| compound | symmetry | functional | E<sub>f</sub> [eV/atom] |
|---|---|---|---|
| tetragonal TiTaAu | No. 129 | r2SCAN | -0.31 |